ωB97X-D3(BJ) run on gas-phase abstraction Rh(EtCp)(CO)2 + H → Rh(cyclo[C(CHCH3)CHCHCHCH])(CO)2 + H2 finished: Hirshfeld stockholder charge on the first product's rhodium atom = 0.21 e, distance between the two newly bonded H atoms in the second product = 0.76 Å, MBO(H–H) for the new bond in product 2 = 1.00
ωB97X-D3(BJ) run on gas-phase abstraction Rh(EtCp)(chd) + F → Rh(cyclo[CH2CHCHCHCHCH])(EtCp) + HF, chd: 1,3-cyclohexadiene finished: Hirshfeld stockholder charge on the first product's rhodium atom = 0.30 e, F-H distance (new bond, second product) = 0.93 Å, Mayer bond order between the newly bonded F and H atoms in the second product = 0.97, net charge on F in the second product from Hirshfeld population analysis = -0.22 e